Calculated properties

Al3 Cu2 [P-3m1], off-center Cl on the Al site, 1a sublattice of Al | DFT-PBEsol (remark: not checked against measurements; a lower pair with a displaced host atom isn't counted; only metastable, as the same atoms are lower as a pair) | relative formation energy of Cl (most stable site = 0) under extreme Cu-rich conditions, at which a native defect forms at no energy cost: 0.48 eV